Calculated properties

clean (110) surface of RuAl, C atom (bonded to H, 2 C and Ru; C-C 1.50 to 1.51 Å, C-Ru 2.14 Å) of intact adsorbed RuCp2, coverage 1.00 per nm² | RPBE ΔSCF on r2SCAN+rVV10 geometries (remark: its lab check passed, but had no case like this; partly dissociated, with a bond stretched by over 18%; at best metastable, as a reacted form is lower) | C 1s binding energy (referenced to the Fermi level, calibrated to one measured line): 283.93 eV
oxygen interstitial near the heterointerface of an amorphous ZrO$_2$ film on amorphous Al$_2$O$_3$, 2.6 Å into the amorphous Al2O3 from interface 2, bonded to 2 Al + 1 O at charge +2, bonded to 3 Al at charge -2 | hybrid DFT (HSE06) (remark: one site in one model) | M$_{tot}$ (spin) for charge state +1: 1 μ_B | shortest bond length of the O atom, to O, charge state +1: 1.351 Å | intrinsic atomic orbital charge, O atom, q = +1: -0.39 e | peak single-atom spin from Hirshfeld population analysis, on O, in the +1 charge state: 0.58 μ_B
amorphous In-Ga oxide (In:Ga = 1:5), O atom (bonded to 2 In and 2 Ga; 3.31 Å from the defect) at an O vacancy holding one H (charge -1; as H on metal; the missing O was bonded to 1 In and 2 Ga; nearest metals Ga at 1.6 Å, In at 1.7 Å, Ga at 2.2 Å, Ga at 3.3 Å and In at 3.4 Å) | LAK on r2SCAN geometries (remark: such values missed their lab check; a learned potential made the glass; metals trap two of the electrons, and in HSE06 such forms are almost never as stable as charge +1; includes a lasting rearrangement of the glass) | ¹⁷O quadrupolar coupling constant C_Q: 1.67 MHz
gas-phase conversion of Ti(OH)$_2$Cl$_2$ to Ti(OH)$_3$Cl via protonolysis by H$_2$O with release of HCl | CCSD(T)//ωB97X-D3(BJ) (remark: the same calculation in ωB97M-V missed its lab check on transition metals' reaction enthalpies) | enthalpy change of the reaction at 298 K: 20.1 kJ mol⁻¹
amorphous In-Ga-Zn-O (In:Ga:Zn = 2:3:1), O atom (bonded to 1 In and 2 Ga; 3.89 Å from the defect) at an O vacancy (charge +2; the missing O was bonded to 1 In and 2 Ga; nearest metals Ga at 2.3 Å, Ga at 2.4 Å, In at 2.6 Å, Zn at 2.8 Å and Ga at 3.1 Å) | DFT (r2SCAN) (remark: such values missed their lab check; a learned potential made the glass; includes a lasting rearrangement of the glass) | ¹⁷O quadrupolar coupling constant C_Q: 4.53 MHz | EFG asymmetry parameter η: 0.13
ZB InP, interstitial phosphorus, charge -1, C2 symmetry, local vibrational mode: the 3rd highest of 4 found about its light atoms, in a phonon gap | DFT (r2SCAN) (remark: its lab check passed, but had no case like this; may depend on the cell's size and k-points) | ω$_{harm}$: 259 cm^-1
Si(110), with one H on each top Si atom, etch step (*Si)(*SiH)2SiBr + H2O(g) → (*Si)(*SiH)SiBr(OH) + *SiH2 (H2O breaking the Si-Si chain bond), 1.25 nm² cell | r2SCAN+rVV10 | out-of-plane dipole change per cell at the transition state (relative to the surface before reaction, positive outwards): -0.04 e Å | Hirshfeld (stockholder) charge of the reacting oxygen atom in the activated complex: -0.21 e | Hirshfeld (stockholder) charge of the reacting hydrogen atom in the activated complex: 0.02 e | Δμ$_z$ per cell (surface with adsorbed products − initial surface, z pointing out of the surface): 0.08 e Å
reaction SiHCl$_3$* → SiHCl$_2$* + Cl* on Si-terminated PtSi(011) (axes b < a < c) precovered with 15.8 Si per nm², 1.58 nm² cell | optB88-vdW//rev-vdW-DF2 (remark: the same calculation in rev-vdW-DF2 missed its lab check on clean surfaces' barriers; the search may have missed a lower arrangement of the layer; the saddle is mainly another motion than the bond's breaking; the clean surface's value is doubtful; it binds differently on the clean surface) | transition-state destabilization relative to the clean surface, both energies referenced to the gas (positive = less stable): -0.05 eV
amorphous SiO2 of ordinary density, built by bond switching, one HCl molecule | transition-state theory on r2SCAN+rVV10 (remark: not checked against measurements; the glass is a bond-switching model; may hold only below about 10^5 Pa; uncertain by an order of magnitude or more; a real film may be far more permeable; in some cells the gas only turns or shifts at the saddle, or the top is approximate, as no saddle converged) | log10 permeability in mol/(m s Pa) at 25 °C (dilute-gas limit, median of 5 cells): -33.5
the gas-phase protolysis SnCl4 + CH3CH2OH → Sn(CH3CH2O)Cl3 + HCl | ωB97M-V//ωB97X-D3(BJ) | enthalpy change of the reaction at 298 K: 46.3 kJ mol⁻¹ | molar Gibbs energy change on reaction at 100 °C and a pressure of 1 bar: 49.0 kJ mol⁻¹ | molar Gibbs energy change on reaction at 200 °C and a pressure of 1 bar: 50.3 kJ mol⁻¹ | molar Gibbs energy change on reaction at 300 °C and a pressure of 1 bar: 51.5 kJ mol⁻¹ | molar Gibbs energy change on reaction at 400 °C and a pressure of 1 bar: 52.7 kJ mol⁻¹
amorphous Ga-Zn-O with Ga:Zn = 5:1, O atom (bonded to 1 Ga and 2 Zn at 1.82 to 1.94 Å), defect-free, quenched sample 7 | DFT (r2SCAN) (remark: such values missed their lab check; a learned potential made the glass) | ¹⁷O quadrupolar coupling constant C_Q: 4.74 MHz | EFG asymmetry parameter η: 0.62
wurtzite GaN, nitrogen on the gallium site, charge +3, Cs symmetry, local vibrational mode: the 2nd highest of 6 | DFT (r2SCAN) | ω$_{harm}$: 923 cm^-1 | harmonic wavenumber after ¹⁴N → ¹⁵N isotopic substitution at the defect N atom: 902 cm^-1 | harmonic wavenumber ν̃ with one nitrogen-14 atom 1.31 Å from the defect's nitrogen replaced by nitrogen-15: 918 cm^-1